First-principles data

Within PBEsol, the (100) surface of Ca2MoO5 (space group C2) (8.6 Å film) is found to have an ionization potential of 5.40 eV. Hf substituting for Ti in TiNi4Cu (space group F-43m) (1 in 4) was studied in HISS, where its density of states within about 0.4 eV of the Fermi level equals 0.392 states/eV per atom. A (110) slab of Cd2SSe (space group I-42d) (film 6.3 angstroms in thickness) was studied in PBEsol, where its surface energy equals 0.41 J/m². Within PBEsol, V_Al (q = 0) in Ag2AlTe3 (space group Cc) (36 atoms per supercell) is found to have a mean outward shift of the defect site's first shell of neighbours of -0.386 Å and a largest shift of a host atom of 1.192 Å. Within PBE0, a neutral Ga vacancy (next to 3 As and 1 P) in InGa3P2As2 (space group P3m1) (32-atom cell) (remark: doubtful: a hybrid seldom loses a moment, so this one has probably kept a false state from its start) is found to have a calculated widest gap near the Fermi level of 0.986 eV, a calculated gap between filled and empty levels of 0.000 eV, a net spin moment of the cell of 0.000 μB and a largest spin moment on one atom of 0.000 μB. Ge_Bi in PbBiO2Cl (space group P21/m) (1 out of 8) was studied in r²SCAN, where its net spin moment of the cell equals 1 μB and its largest spin moment on one atom equals 0.186 μB. Within MS-B86bl, Nb4B2SnS (space group P-6m2) is found to have a calculated band gap of 0.00 eV. Within HSE06, a (100)-oriented film of Zr2Ge (thickness ~10 Å, Ti replacing the outermost Zr atoms) is found to have a density of states within about 0.2 eV of the Fermi level of 0.590 states/eV per atom, a spin polarisation near the Fermi level of 4.32 % and a largest spin moment on one atom of 1.402 μB. Within LDA, ZnGa4Al5 (space group P-1) is found to have a density of states within about 0.4 eV of the Fermi level of 0.362 states/eV per atom. Within LDA, Ti5In4 (space group I4/mmm) (remark: doubtful: it includes the strain energy of another functional's geometry) is found to have a formation energy of -0.16 eV per atom. A (001) slab of Ni3Sn (space group Pmmn) (film 9.0 angstroms in thickness) was studied in PBEsol, where its surface energy equals 1.55 J/m². Within r²SCAN, Co_Si (q = 0) in CaCo2SiP (space group I4mm) (25-atom host supercell, chemical potentials taken from the elemental phases) is found to have a formation energy of 2.45 eV. The (100) surface of SrMnPdAs2 (space group I-4m2) (6.2 Å film) was studied in HSEsol, where its calculated band gap equals 0.00 eV. Within HSE06, BaSrScBiO6 (space group R3) (remark: doubtful: it includes the strain energy of another functional's geometry) is found to have an energy of mixing from Ba2ScBiO6 and Sr2ScBiO6 in the R-3 structure of 9.817 meV/atom. Within TASK, Tl_Cd in Mg3CdS4 (space group P-43m) (1 out of 8) is found to have a net spin moment of the cell of 0.996 μB and a largest spin moment on one atom of 0.242 μB. Within LDA, Lu_In in InSiTe3 (space group P-31m) (1 out of 6) (remark: doubtful: it includes the strain energy of another functional's geometry) is found to have a substitution energy of -2.39 eV.